Computed values

Formula & Symmetry & Case & Functional & Valence band maximum below the vacuum level [eV] \\
\hline
SrSeO3 & Pnma & (100) surface, ending in O over Se, from the bulk band edges & DFT-r2SCAN & 5.89 \\
ZnAl2O4 spinel & Fd-3m & (100) surface, ending in half a plane of Zn over 2 O, from the bulk band edges & DFT-r2SCAN & 6.54 \\
LaMnSbO & P4/nmm & (110) facet, top layer half a layer of MnO, then LaSb, from the bulk band edges & DFT-r2SCAN & 3.86 \\
C$_{14}$H$_{12}$N$_4$PbS$_2$ & Pc & (100) facet, top layer S (out of HS), then half a layer of C, N and Pb, from the bulk band edges & r2SCAN+rVV10 & 6.70 \\